Computed values

With r²SCAN, we obtain for Sc6As3P2S [C2/m] a volume-normalized absorption cross section of a small nanosphere in water (400–700 nm) of 12 μm²/μm³ and a volume-normalized absorption cross section of a small nanosphere in water (700–1350 nm) of 5.1 μm²/μm³.

Calculations on AgGeTe2 [No. 31] with r2SCAN+rVV10 yield a volume-normalized absorption cross section of a small nanosphere in water (400–700 nm) of 14 μm²/μm³ and a volume-normalized absorption cross section of a small nanosphere in water (700–1350 nm) of 6.3 μm²/μm³.

With r²SCAN, we obtain for AlGaZn [No. 38] a volume-normalized absorption cross section of a small nanosphere in water (400–700 nm) of 4.0 μm²/μm³ and a volume-normalized absorption cross section of a small nanosphere in water (700–1350 nm) of 1.6 μm²/μm³.

With r²SCAN, we obtain for Au4GaLa [No. 63] a volume-normalized absorption cross section of a small nanosphere in water (400–700 nm) of 25 μm²/μm³ and a volume-normalized absorption cross section of a small nanosphere in water (700–1350 nm) of 3.9 μm²/μm³.